Simulation summary

| formula | symmetry | case | functional | remark | result |
|---|---|---|---|---|---|
| Si | P63/mmc | hexagonal-diamond structure, in shear on (0001) along [2-1-10], other stresses relaxed | GGA-PBEsol | not checked against measurements | γ_eng at τ_peak 23 % |
| adsorbed AlH(CH3)2 on iPr-dad-precovered (1.2 nm⁻²) Al/Ni-terminated NiAl(110) | - | 1.64 nm² cell, iPr-dad: 1,4-diisopropyl-1,4-diazabutadiene | RPBE//rev-vdW-DF2 | the same calculation in rev-vdW-DF2 missed its lab check on clean surfaces | adsorption energy, with more negative values meaning stronger binding -0.76 eV |
| a Si vacancy near the interface of Al2O3 on Si(001) | - | 8.6 Å into the Si from interface 1, the upper (001) face of Si against Al2O3, at a site bonded to 4 Si | r²SCAN | one site in one model; shallow levels aren't counted; a nearby site is lower; a lower state of another sort isn't counted; the defect moves or rebonds away from this site | equilibrium trap charge state with E_F at E_v of Si 1 e; stable charge state at the Si CBM -1 e |
| interstitial H near the interface of HfO2 on In-terminated InP(001) | - | 0.5 Å into the amorphous HfO2 from interface 2, the lower cation-terminated (001) face of InP against HfO2, bonded to 1 H at charge +1, bonded to 1 Hf + 1 In at charge -1 | HSE | one site in one model; one charge is only metastable; the defect moves or rebonds away from this site; this method missed its lab check | (+1/-1) charge transition level above the VBM of InP 1.77 eV; E_c − E(+1/-1), InP -0.45 eV; (+1/-1) charge transition level above the a-HfO2 VBM 3.32 eV; conduction band minimum of amorphous HfO2 minus the (+1/-1) charge transition level 2.23 eV |
| hydroxylated m-HfO2(-111) slab carrying 2.3 terminal OH, 2.3 bridging OH and 2.3 H2O per square nanometre | - | reaction O-H* + Hf(NEtMe)4 → O-Hf(NEtMe)3* + HNEtMe (first ligand exchange), simulation cell of area 1.31 nm² | r²SCAN+rVV10 | other bonds change too | energy of the slab's highest occupied state with respect to vacuum after reaction and desorption of any gaseous byproduct -4.88 eV; slab ε_LUMO referenced to the vacuum level (after the step, any evolved gas removed) -1.16 eV; change in outward dipole moment per cell from the pre-reaction to the post-reaction surface (any gaseous product removed) 0.50 e Å |
| bare C54-TiSi2(001) | - | recoil ejection of Si from the surface, kick 25° from the outward normal at a random open azimuth to the Si atom, which has 4 Si-Ti and 3 Si-Si bonds to the surface and is outermost, 1.57 nm² cell at 0 K | r²SCAN | not checked against measurements | ΔE for removal of neutral Si to infinity (all atoms frozen) 5.42 eV |
| a-SiO2 with a surface fluorine concentration of 4.1 at./nm² | - | etch step (*O)SiF3 + NF3(g) → *ONF2 + SiF4(g) (NF3 breaking the last Si-O back bond; once the site has reacted with 2 HF), surface Si with pre-reaction bonds to F of 1.56, 1.57 and 1.57 Å and to O of 1.60 Å, of which the 1.60 Å one breaks, lateral cell area 1.45 nm² | RPBE//r²SCAN+rVV10 | not checked against measurements; one patch of a glass that a learned potential made; one site of one small amorphous model; the surface is metastable, as it has a lower form | reactant adsorption energy (negative if bound) 0.17 eV; ΔE_rxn with reactants and products at infinite separation -0.61 eV |
| clean In0.5Ga0.5As(110) slab | - | surface Ga atom (bonded to 3 As, and to O of the adsorbate; 0.6 Å below the adsorbate-free surface's top heavy atom) beside intact adsorbed MeOH, coverage = 0.69/nm2 | PBEsol ΔSCF on r²SCAN+rVV10 geometries | its lab check passed, but had no case like this; the alloy is an ordered stand-in | Ga 2p3/2 core-level shift with respect to the substrate line 0.13 eV |
| C vacancy with 2 N in place of 2 Si beside it near the interface of SiO2 on the polar faces of 4H-SiC | - | 3.8 Å from the SiO2/4H-SiC(0001) Si-face interface (interface 1), on the 4H-SiC side | HSE | one site in one model; the defect moves or rebonds away from this site | total spin magnetization in charge state -2 0.00 Bohr magnetons |
| NiSi2 | Fm-3m | Mo_i migration | PBEsol on r²SCAN geometries | not checked against measurements; a lower path may be missing | barrier to long-range 3D migration 5.45 eV; formation energy of the highest transition state for Mo migration, referenced to bulk Mo 5.42 eV |
| the gas-phase dissociation CrO2(OiPr)2 → CrO2(OiPr) + OiPr | - | - | PBE0-D3(BJ)//ωB97X-D3(BJ) | not checked against measurements; the double hybrid and the other functionals disagree | energy required to break the bond at T = 0 K 2.99 eV |
| GaAs | - | complex formed by N replacing As and Se replacing As, charge 0, spin 1/2, about Cs symmetry, nucleus: Ga with 4 As at 2.45 to 2.47 Å, 7.61 Å from the atom with the most spin, mean of 2 alike | PBEsol on HSE06 geometries | this charge is never the stable one; the cell is far too small for this state | local spin population from Voronoi analysis 0.015 electrons |
| uncovered (100) face of Si0.5Ge0.5, reconstructed into asymmetric dimers with primitive (2×2) periodicity | - | Cl atom (bonded to Zr; one of 2 alike) of intact adsorbed ZrCl4, coverage = 0.82/nm2 | r²SCAN ΔSCF on r²SCAN+rVV10 geometries | its lab check passed, but had no case like this; one random arrangement of the alloy | Cl 2p3/2 binding energy (referenced to the vacuum level of the adsorbate-free surface, calibrated to one measured line) 203.44 eV |
| 4H-SiC | - | complex formed by a C-on-Si antisite and P replacing Si, 4H polytype, charge 0, spin 1/2, on the quasi-cubic site of Si and the quasi-cubic site of Si, about C1 symmetry, nucleus: Si with 4 C at 1.88 to 1.90 Å, 2.68 Å from the atom with the most spin | HSE | this charge is never the stable one; the isotropic part lacks core polarization | ²⁹Si principal hyperfine coupling constant (smallest in magnitude) -38.6 MHz; middle principal silicon-29 HFC value by magnitude -39.6 MHz; ²⁹Si A-tensor eigenvalue of greatest magnitude -47.1 MHz |
| otherwise hydrogen-covered germanium (110) face | - | band of the symmetric Ge-B stretch of BH2 bonded to two Ge (one mode per cell) at the reacting site after the step B2H6(g) → BH3* + BH3(g) (at two bonded surface atoms (bare Ge and bare Ge)), simulation cell of 1.4 nm² | GGA-PBEsol | the product may have lower forms | ⟨d⟩ of the stretching bonds 2.199 Å |
| gaseous CoCp(thf) | - | name: (cyclopentadienyl)(tetrahydrofuran)cobalt | ωB97M-V//ωB97X-D3(BJ) | not checked against measurements; the ion is at best metastable; a dipole-bound anion wouldn't show in this basis | AEA (anion consists of loosely bound fragments) -0.27 eV |
| substitutional nitrogen (N_O) near the interface in an amorphous HfO2-on-InGaZn4O7 stack, both layers amorphous | - | distance to interface 2 = 4.0 Å, in a-InGaZn4O7, nearest neighbors 1 × Ga, 2 × Zn | TASK | one site in one model; a metastable level in HSE06; the glass itself may hold the carrier; includes a wider rearrangement of the stack; not converged with the cell's size; an unsure charge correction; the same calculation in HSE06 missed its lab check | (+5/+4) charge transition level above the a-InGaZn4O7 VBM 1.31 eV |
| HfZrO4 | Pc | complex formed by W replacing Hf and Y replacing Zr, atomically ordered alloy, global-minimum geometry for each charge state q | r²SCAN | not checked against measurements | trap level E_t − E_v (+/0) 2.57 eV; pressure coefficient of ε(+1/0) − E_V -1 meV/GPa; d[E_C − ε(+1/0)]/dP 14 meV/GPa |
| a-InZnO (In:Zn = 1:2) | - | Zn atom (with a share of the trapped electrons; neighbours O at 1.98, 2.03 and 2.04 Å; nearest metal Zn at 2.35 Å; 2.24 Å from the defect) at interstitial H (charge -1; as a hydroxyl; nearest metals Zn at 2.2 Å, In at 2.5 Å, Zn at 2.5 Å, Zn at 2.6 Å and Zn at 2.7 Å) | LAK ΔSCF on r²SCAN geometries | not checked against measurements; a learned potential made the glass; it may ionize in a larger cell; metals trap two of the electrons, and in HSE06 such forms are almost never as stable as charge +1; includes a lasting rearrangement of the glass; without the cell's charged background, about 0.2 eV higher per unit of positive charge | Zn 2p core-level shift (CLS) from the mean Zn binding energy in the pristine film -0.29 eV |
| β-Ga2O3 | C2/m | O interstitial, spin state with total moment 0 μB for defect charge 0 and 1 μB for defect charge -1, metastable form of the defect at charge 0 | r²SCAN | one charge is never the lowest (negative U); from an extrapolated curve; such values missed their lab check | E_rel (q = -1, from the q = 0 geometry) 3.68 eV |
| non-crystalline In–Ga–Zn oxide with [In]:[Ga]:[Zn] = 2:1:3 | - | O atom (bonded to 1 In, 1 Ga and 2 Zn; 3.03 Å from the defect) at an O vacancy with one H 3.7 Å away (charge +1; as H on metal; the missing O was bonded to 3 In and 2 Zn; the metals nearest to the vacant site are Zn at 2.2 Å, In at 2.2 Å, In at 2.3 Å, In at 2.5 Å and Zn at 2.5 Å) | LAK on r²SCAN geometries | such values missed their lab check; a learned potential made the glass | ¹⁷O NMR quadrupolar coupling parameter C_Q 4.49 MHz |
| [WO(C6H6O7)(OH)(H2O)] (solvent: water) | - | distorted octahedral, doublet, ligand bound by 1 alcohol OH and 2 carboxyl O, protonated at carboxyl O and coordinated alcohol O; ligand, in any protonation state: citrate | B3LYP-D4/C-PCM with no outer waters | - | shortest W–O(carboxyl) bond length 1.999 Å; longest W–O(carboxyl) bond length 2.071 Å; W–ligand alcohol OH bond length 2.341 Å; W–O_oxo distance 1.714 Å; W–O(hydroxide) bond distance 1.940 Å; W–OH2 bond length 2.110 Å |
| cubic Y2O3 | Ia-3 | interstitial O next to interstitial O, charge +1, spin 1/2, about C1 symmetry, nucleus: O with 4 Y at 2.27 to 2.32 Å, 2.68 Å from the atom with the most spin | r²SCAN on HSE06 geometries | - | ¹⁷O NQCC -0.94 MHz; local spin population from Voronoi analysis 0.046 electrons |
| a Ge vacancy near the interface of SiO2 on Si0.75Ge0.25(110) strained to Si | - | 6.5 Å into the Si0.75Ge0.25 from interface 2, at a site bonded to 1 Ge + 3 Si | HSE | one site in one model; includes a wider rearrangement of the stack; this method missed its lab check | (-1/-2) charge transition level above the a-SiO2 VBM 4.64 eV; conduction band minimum of amorphous SiO2 minus the (-1/-2) charge transition level 2.84 eV |
| zinc-blende AlAs | F-43m | C on As's site next to Te on As's site, charge 0, Cs symmetry, local vibrational mode: the 12th highest of 13 found about its light atoms, mostly of atoms other than the defect's C, in a phonon gap | r²SCAN | its lab check passed, but had no case like this; further local modes may be missing | harmonic isotopic shift Δν relative to ¹²C on ¹³C labeling of the defect's C atom -1.1 cm-1 |
| pristine (110) facet of Mo | - | ordered monolayer of the thiol C7H8S (R-SH → RS* + ½ H2, R = benzyl), 1-molecule cell, 3.58 molecules/nm² | rev-vdW-DF2 | this kind of calculation missed its lab check; such tilts were far too large | polar angle of the tail axis measured from the substrate normal 63 deg |
| V_S + 2H defect close to the a-SiO2/1L-MoS2 interface | - | defect depth 1.5 Å from interface 1, host monolayer MoS2 | HSE06+D3(BJ) | one site in one model; a broken-symmetry spin state; not checked against measurements | total binding energy with respect to 2 isolated H atoms (positive = stable), with the charge state held at -1 5.10 eV; binding energy (positive if bound) relative to 2 free H atoms (Fermi level at the CBM of monolayer MoS2) 5.10 eV |
| GaP | - | complex formed by Te replacing P and a P vacancy defect, charge +1, spin 1/2, about C1 symmetry, nucleus: Ga with 3 P at 2.36 to 2.44 Å and 1 Ga at 2.70 Å, 3.74 Å from the atom with the most spin | r²SCAN on HSE06 geometries | this charge is never the stable one; the isotropic part lacks core polarization; in a test radical the isotropic part was over 25% off the all-electron value | Fermi contact term for ⁶⁹Ga 247 MHz; ⁶⁹Ga anisotropic hyperfine parameter b (A∥ = a + 2b) 14.3 MHz |
| ZrSiO4 | I41/amd | P replacing Si, spin state with total moment 1 μB for defect charge -2 and 0 μB for defect charge -3, metastable form of the defect at charge -2 | HSE | it has rearranged away from the named sites; one charge is never the lowest (negative U) | configuration-coordinate difference ΔQ between the q = -2 and q = -3 equilibrium geometries 3.49 amu^½ Å; largest shift in atomic position between the relaxed -2 and -3 charge states 0.42 Å |
| a-GaZnO (Ga:Zn = 1:2) | - | Ga atom (neighbours O at 1.87, 1.89, 1.95 and 2.12 Å; H at 1.73 Å; nearest metal Zn at 2.69 Å; 1.73 Å from the defect) at an O vacancy holding one H (charge +1; as H on metal; the missing O was bonded to 2 Ga and 1 Zn; nearest metals Zn at 1.9 Å, Ga at 2.0 Å, Ga at 2.4 Å, Zn at 3.2 Å and Ga at 3.3 Å) | r²SCAN | such values missed their lab check; a learned potential made the glass | ⁷¹Ga quadrupolar coupling constant C_Q -24.8 MHz; quadrupolar asymmetry parameter η_Q 0.47 |
| amorphous Si3N4 surface carrying 4.3 × 10¹⁴ NH2/cm² and 4.3 × 10¹⁴ NH/cm² | - | band of the antisymmetric N-H stretch of NH2 bonded to Si (the lower in wavenumber of 2 such; one mode per cell) at the reacting site before the step N-H* + HfCl4 → N-HfCl3* + HCl, simulation cell of 1.2 nm² | GGA-PBEsol | such values missed their lab check in r2SCAN+rVV10; one small patch, and a learned potential made the glass | band position (harmonic approximation) 3478 cm-1 |
| magnesium-doped Hf0.75Zr0.25O2 in the polar Pca2_1 phase, Mg on 3.12% of cation sites with compensating V_O on 1.56% of O sites | - | no applied stress, one quasirandom Hf23Zr8MgO63 supercell, single-domain homogeneous reversal, Pbcm-mediated, O crossing from one side of the cation planes to the other | r²SCAN+rVV10 | this method missed its lab check; real films switch at far lower fields | forward-switching intrinsic E_c, from the steepest gradient of the energy–polarization path 16.3 MV/cm; intrinsic coercive field for backward switching, from the steepest slope of the energy path 16.5 MV/cm |